Simulation summary

Rb$_{5}$AuPoO$_{2}$ (P4/mmm, no. 123) by r2SCAN+rVV10 shifted to the HSE06 gap => refractive index in the long-wavelength limit 1.86, high-frequency dielectric constant ε$_{∞}$ 3.48, index of refraction n for 589 nm light 1.95, long-wavelength birefringence 0.115, birefringence at 589 nm 0.157, E$_{onset}$ (direct absorption, α = 1/μm) 2.81 eV
monoclinic Ca2Cs2S6U (C2/m, no. 12) by r2SCAN+rVV10 shifted to the HSE06 gap => refractive index in the long-wavelength limit 2.12, high-frequency dielectric constant ε$_{∞}$ 4.51, index of refraction n for 589 nm light 2.27, long-wavelength birefringence 0.080, birefringence at 589 nm 0.122, E$_{onset}$ (direct absorption, α = 1/μm) 2.92 eV